First-principles data

the aqueous cleavage of the Ge-H bond of GeH2(GeH3)-H (a cluster model of germanium) by water (helped by NH3), 3 further explicit waters, etchant at 1 mol/L, direct path with no adduct | ωB97M-V/C-PCM//B3LYP-D4 (remark: this method missed its lab check) | complexation free energy at 25 °C (reactant complex minus separated reactants) 41.8 kJ/mol | free energy change at 25 °C from the separate reactants to the transition state for Ge-O bond making, Ge-H bond breaking and H transfer 159.4 kJ/mol | Gibbs free energy change from the separated reactants to the product complex at 25 °C 35.2 kJ/mol
aqueous etching of the Si-C bond of Si(OH)F₂-CH₂SiH₃, a cluster model of SiC or SiCO, by a pair of HF molecules, 3 more waters included explicitly, 1 mol dm⁻³ etchant with its components already associated, proceeds associatively | LC-ωPBE-D3(BJ)/SMD//B3LYP-D4 (remark: this method missed its lab check) | complexation free energy at 25 °C (reactant complex minus separated reactants) 28.7 kJ/mol | Gibbs free energy of the first transition state (Si-F bond formation and 4 H transfers) relative to the separated reactants at 25 °C 48.9 kJ/mol | relative Gibbs energy of intermediate 1 (adduct, 25 °C, separated reactants = 0) 27.8 kJ/mol | Gibbs free energy ΔG at 25 °C of the second transition state, in which the Si–F bond forms and hydrogen is transferred, referenced to infinitely separated reactants 56.4 kJ/mol | ΔG(IM2) relative to isolated reactants (adduct, T = 25 °C) 44.1 kJ/mol | Gibbs energy of the third transition state relative to the separated reactants (Si-C breaks and 3 H transfers, 25 °C) 142.0 kJ/mol
rupture of the Si–N bond of Si(CH₃)(NH₂)₂-NHSiH₃ (a molecular model of SiCN) in water on attack by HO₂⁻ (whose O–O linkage stays intact), 3 added explicit waters, c(etchant) = 1 mol/L, along the associative path | ωB97M-V/C-PCM//B3LYP-D4 (remark: this method missed its lab check) | complexation free energy at 25 °C (reactant complex minus separated reactants) 19.3 kJ/mol | relative Gibbs energy of TS1 (Si-O formation, 25 °C, separated reactants taken as zero) 45.7 kJ/mol | relative Gibbs energy of intermediate 1 (adduct, 25 °C, separated reactants = 0) 40.0 kJ/mol | TS2 free energy referenced to the free reactants (H-transfer step, T = 25 °C) 72.3 kJ/mol | ΔG(IM2) relative to isolated reactants (adduct, T = 25 °C) 69.3 kJ/mol | Gibbs free energy change from the separated reactants to the product complex at 25 °C -11.0 kJ/mol
reaction of H₃PO₄ with WO₂(OH)–OWO₂OH (model compound for WO₃) that cleaves the W–O linkage in aqueous solution, with 4 extra explicit water molecules and 1 M etchant, route where the new group first attaches to the metal | ωB97M-V/SMD//B3LYP-D4 (remark: this method missed its lab check; includes the metal's uptake of water; the metal may hold too few waters; forms with a further bridge, which can be much lower, were left out) | complexation free energy at 25 °C (reactant complex minus separated reactants) -55.1 kJ/mol | ΔG of the first intermediate (bond unbroken, new non-aqua ligand on the metal) vs. separated reactants at 25 °C -18.1 kJ/mol | TS2 free energy referenced to the free reactants (H-transfer step, T = 25 °C) -3.3 kJ/mol | G_rel of intermediate 2 after coordination of a new non-water ligand to the metal and before bond cleavage (25 °C, reference: separated reactants) -47.9 kJ/mol | G(TS3, H transfer) − G(isolated reactants) at 25 °C -15.6 kJ/mol | free-energy change from the separated reactants to the third intermediate at 25 °C (scissile bond intact, incoming non-water group coordinated to the metal) -43.1 kJ/mol